DFT-r2SCAN run on MnP-type palladium monosilicide, cadmium-for-palladium substitution, 1 in 16 finished: substitution energy = 2.79 eV
DFT-r2SCAN run on La5Ag4Cu (space group P4/mmm), (101) surface plane, 10.8 Å film finished: theoretical energy gap = 0.00 eV